Calculated properties

Ta5Pt (110) (C2/m) (slab thickness = 12.7 Å) was studied in DFT-r2SCAN, where its computed band gap equals 0.0 eV.

PdTl2F6 (110) (Fm-3m) (slab thickness = 12.1 Å) was studied in HSE03, where its computed band gap equals 3.5 eV.

Within HISS, Ag2ZnF5 (001) (Cmcm) (slab thickness = 5.3 Å) is found to have a computed band gap of 0.0 eV.

InGaF6 (R-3) was studied in DFT (LDA), where its computed band gap equals 4.4 eV.